Computed values

| Compound | Case | Method | Remark | Lattice constant [Å] | Change in the electrostatic potential step (vacuum above minus below) [mV] | Switchable 2D polarization (half the magnitude of the change in the vertical dipole per area) [pC/m] |
|---|---|---|---|---|---|---|
| bilayer of HfSSe (Se-Hf-S from the bottom) on GaSe sliding from AbbA BaC to AbbA CbA stacking | sites lettered from the bottom, anions in capitals, strained to a common lattice | optB86b-vdW | not checked against measurements | 3.720 | -48.9 | 0.217 |